DFT results

With r2SCAN, we obtain for Zr$_3$Rh$_2$PdZn$_2$Al (space group Amm2) an interband ε$_2$ at 3 eV of 14 and an interband ε$_2$ at 5 eV of 9.5.

Calculations on Sc$_2$MgH$_2$ (space group I4/mmm) with r2SCAN yield a closest Sc–H contact distance of 2.05 Å and a closest Sc–Mg contact distance of 3.14 Å.

With r²SCAN+U shifted to the HSE06 gap, we obtain for Mn5V2O8(OH)4 (space group C2/m) an index of refraction at 589 nm for light polarized almost perpendicular to the ac-plane of 2.12, a n at 589 nm along the indicatrix axis 35° from the crystallographic c axis of 2.15 and a 589 nm refractive index along an indicatrix axis inclined at 27° to a of 2.16.

Calculations on Hf$_3$CoTe (space group P2$_1$/m) with r2SCAN yield a ρλ along the worst axis of 32.4 ×10⁻¹⁶ Ω m².